compound & system & method & remark & excess stress per surface transverse to the 5.08 Å cell edge (positive values tensile) [N/m] & magnitude of the shear component of the excess stress per face along the 5.08 Å axis [N/m] \\
\hline
unsupported (110) nanosheet comprising 8 cationic layers of c-ZrO$_2$ (Fm-3m) & with 3 H2O taken up on each face per 36 Å² cell & r2SCAN+rVV10 & not checked against measurements; the film left that phase as it relaxed, and what it became depends on the search & -5.06 & 0.09 \\